DFT results

Calculations on Nb4NiP(100) [P4/mcc, No. 124] (outermost layer a half layer of P, subsurface Nb) with r²SCAN yield an outward displacement of the outermost P atoms relative to the slab centre of -0.14 Å.

Calculations on the (111) surface of fcc La [Fm-3m] (ending in La over La) with r²SCAN yield an outward displacement of the outermost La atoms relative to the slab centre of -0.12 Å.

With r²SCAN, we obtain for delafossite-type CuTaN2(01-18) (outermost layer N, subsurface CuTa) an outward displacement of the outermost N atoms relative to the slab centre of -0.05 Å.

Calculations on the (0001) surface of Cu3O2 [R-3m] (ending in O over 3 Cu) with r²SCAN yield an outward displacement of the outermost O atoms relative to the slab centre of -0.02 Å.

Calculations on SrGa2O4(010) [P21/c, No. 14] (outermost layer O, subsurface 2 O) with r²SCAN yield an outward displacement of the outermost O atoms relative to the slab centre of -0.06 Å.

With r²SCAN, we obtain for cubic MgO2(110) (outermost layer O, subsurface Mg2O2) an outward displacement of the outermost O atoms relative to the slab centre of 0.00 Å.

Calculations on CoAl6Si2(10-10) [P-62m, No. 189] (outermost layer Al, subsurface Si) with r²SCAN yield an outward displacement of the outermost Al atoms relative to the slab centre of -0.25 Å.

With r²SCAN, we obtain for the (0001) surface of SrGaAl [P-6m2] (ending in half a plane of Sr over GaAl) an outward displacement of the outermost Sr atoms relative to the slab centre of -0.49 Å.

Calculations on α-Ag3VO4(31-2) (outermost layer O, subsurface 2 O) with r²SCAN yield an outward displacement of the outermost O atoms relative to the slab centre of -0.83 Å.

With r2SCAN+rVV10, we obtain for TbSb(111) [Fm-3m, No. 225] (outermost layer a half layer of Tb, subsurface Sb) an outward displacement of the outermost Tb atoms relative to the slab centre of -0.50 Å.

Calculations on half-Heusler ErAuSn(100) [F-43m, No. 216] (outermost layer a half layer of Au, subsurface ErSn) with r²SCAN yield an outward displacement of the outermost Au atoms relative to the slab centre of -0.52 Å.

With r²SCAN, we obtain for SrCo2Al9(11-20) [P6/mmm, No. 191] (outermost layer a half layer of Al, subsurface 2 Al and SrCo2Al3) an outward displacement of the outermost Al atoms relative to the slab centre of -0.18 Å.

Calculations on the (111) surface of BaCa2(CO3)2F2 [Cmcm] (ending in O over O and CaC) with r²SCAN yield an outward displacement of the outermost O atoms relative to the slab centre of -0.04 Å.

Calculations on the (100) surface of Mg4Ni [I4/m] (ending in Mg over Mg) with r²SCAN yield an outward displacement of the outermost Mg atoms relative to the slab centre of -0.03 Å.

Calculations on Ba2NH(10-14) [R-3m, No. 166] (outermost layer Ba, subsurface NH) with r²SCAN yield an outward displacement of the outermost Ba atoms relative to the slab centre of -0.04 Å.

Calculations on the (10-1) surface of BaNbF7 [P21/m] (ending in F over 2 F, F, Nb, Ba and 2 F) with r²SCAN yield an outward displacement of the outermost F atoms relative to the slab centre of -0.04 Å.

With r²SCAN, we obtain for Bi2O2Te(101) [I4/mmm, No. 139] (outermost layer a half layer of Te, subsurface O) an outward displacement of the outermost Te atoms relative to the slab centre of 0.10 Å.

Calculations on SrP15(001) [P-1, No. 2] (outermost layer P, subsurface 2 P) with r2SCAN+rVV10 yield an outward displacement of the outermost P atoms relative to the slab centre of 0.03 Å.

With r²SCAN, we obtain for the (100) surface of Rh2O3 [Pbcn] (ending in O over Rh) an outward displacement of the outermost O atoms relative to the slab centre of -0.04 Å.

Calculations on BaLaPt2Zn2(0001) [P-3m1, No. 164] (outermost layer a half layer of Ba, subsurface Zn) with r²SCAN yield an outward displacement of the outermost Ba atoms relative to the slab centre of -0.39 Å.

Calculations on the (0001) surface of GdCuGe [P63/mmc] (ending in half a plane of Gd over CuGe) with r²SCAN yield an outward displacement of the outermost Gd atoms relative to the slab centre of -0.33 Å.

Calculations on the (001) surface of Y5Pd4Si6 [Immm] (ending in Y over 2 Pd) with r²SCAN yield an outward displacement of the outermost Y atoms relative to the slab centre of -0.03 Å.

Calculations on the (111) surface of TiSnO3 [P21/m] (ending in Sn (out of SnO) over O, O, O (out of SnO) and Ti) with r2SCAN+rVV10 yield an outward displacement of the outermost Sn atoms relative to the slab centre of -0.23 Å.

With r2SCAN+rVV10, we obtain for In3GaSb4(210) [P-43m, No. 215] (outermost layer a half layer of InGa, subsurface Sb) an outward displacement of the outermost In atoms relative to the slab centre of -0.83 Å and an outward displacement of the outermost Ga atoms relative to the slab centre of -1.27 Å.